r2SCAN meta-GGA run on Ba2Pd2Ga3 [C2/m, no. 12] finished: volume = 23.9 Å³/atom
r2SCAN meta-GGA run on PdAu2In2 [R-3m, no. 166] finished: magnitude of the In quadrupole coupling constant = 136 MHz, max. NQR freq. (In) = 22.7 MHz
HSE06 hybrid DFT run on C6H14Cl2N8Sn [P21/c] finished: theoretical smallest valence-to-conduction band separation at the same k-point = 5.89 eV, theoretical energy gap including spin-orbit interaction = 5.82 eV, theoretical spin-orbit-corrected direct band-gap energy = 5.89 eV
r2SCAN+rVV10 run on C20H12Cd3N14S6 [P-1] finished: hole effective mass m_h* at 16° from the b* axis = 6.9 m_0, hole mass 16° off the a-axis = 31 m_0
HSE06 hybrid DFT run on HgTeCl [C2/m, no. 12] finished: theoretical smallest valence-to-conduction band separation at the same k-point = 1.55 eV, theoretical energy gap including spin-orbit interaction = 1.24 eV, theoretical spin-orbit-corrected direct band-gap energy = 1.53 eV
r2SCAN meta-GGA run on V3RhN [Pm-3m, no. 221] finished: volume = 11.9 Å³/atom
HSE06 hybrid DFT run on K5AgO2Cl2 [Cmmm, no. 65] finished: theoretical smallest valence-to-conduction band separation at the same k-point = 3.42 eV, theoretical energy gap including spin-orbit interaction = 3.30 eV
r2SCAN+rVV10 run on Ho5PdSb2 [Pnma] finished: Ho–Pd nearest-neighbor distance = 2.79 Å, Ho–Sb nearest-neighbor distance = 3.08 Å
r2SCAN meta-GGA run on HfZr3Si2 [Fmm2] finished: mean interband ε″ (800–2500 nm) = 30
r2SCAN+U run on Li4Co3Sn3Sb2O16 [Cm, no. 8] finished: 3d orbital population per Co atom (occupied states) = 7.2, centroid of the occupied Co 3d PDOS (E_VBM = 0) = -2.76 eV, 5s orbital population per Sn atom (occupied states) = 0.6, centroid of the occupied Sn 5s PDOS (E_VBM = 0) = -7.72 eV, 5p orbital population per Sn atom (occupied states) = 0.9, centroid of the occupied Sn 5p PDOS (E_VBM = 0) = -5.39 eV
r2SCAN meta-GGA run on Ti4Nb4Mo3 [C2/m, no. 12] finished: theoretical VBM–CBM gap = 0.00 eV
r2SCAN meta-GGA run on TaRu6Ga5 [Cmmm, no. 65] finished: mean interband ε″ (800–2500 nm) = 19
r2SCAN meta-GGA run on Zr2Rh3Si [R-3m, no. 166] finished: shear modulus G = 88.4 GPa, Young modulus = 232 GPa, negative ratio of transverse to axial strain = 0.31, ρ = 9.05 g/cc, bulk modulus under hydrostatic loading = 205 GPa, universal elastic anisotropy index = 0.71
r2SCAN meta-GGA run on Ba2TiNbS6 [R-3m, no. 166] finished: mean Bader effective charge Q_B of Ba = 1.56 e, mean Bader effective charge Q_B of Ti = 1.78 e, mean Bader effective charge Q_B of Nb = 1.94 e, mean Bader effective charge Q_B of S = -1.14 e
r2SCAN+rVV10 shifted to the HSE06 gap run on RbLiReBr6 [P-31c, no. 163] finished: ordinary refractive index at 589 nm = 1.99, refractive index n_c at 589 nm = 1.94
r2SCAN meta-GGA run on Zr7Co3 [P63mc] finished: real part of the dielectric function at 633 nm = -2.2, imaginary part of the dielectric function at 633 nm = 28
r2SCAN with spin–orbit coupling run on C10H20N4O4S [P-1, no. 2] finished: r2SCAN+SOC band gap = 3.75 eV
r2SCAN meta-GGA run on MoRuSi [Pnma, no. 62] finished: L* = 82, a* = 0.00, CIE 1976 b* coordinate = 4, chroma C* = 4
r2SCAN meta-GGA run on DyAuGe [P63mc, no. 186] finished: (ρλ)_max (worst transport axis) = 283 ×10⁻¹⁶ Ω m²
r2SCAN meta-GGA run on LaAu7Zn5 [Imm2, no. 44] finished: density of states at the Fermi energy including spin-orbit interaction = 0.33 per eV per atom
r2SCAN+U run on RbNa2TiF6 [Pnnm, no. 58] finished: spontaneous magnetization = 0.077 T
r2SCAN meta-GGA run on Rh4AuIn5 [P4/mmm, no. 123] finished: PDOS(E_F) of rhodium 4d orbitals per eV per atom of Rh = 0.48, PDOS(E_F) of gold 5d orbitals per eV per atom of Au = 0.074, PDOS(E_F) of indium 5s orbitals per eV per atom of In = 0.042, PDOS(E_F) of indium 5p orbitals per eV per atom of In = 0.19
r2SCAN meta-GGA run on Ra2YPtO6 [Fm-3m, no. 225] finished: density of states at the Fermi energy including spin-orbit interaction = 0.51 per eV per atom
r2SCAN meta-GGA run on PdPt2In4 [R-3m, no. 166] finished: R(450 nm) = 52 %, R(550 nm) = 58 %, R(633 nm) = 61 %, R(650 nm) = 62 %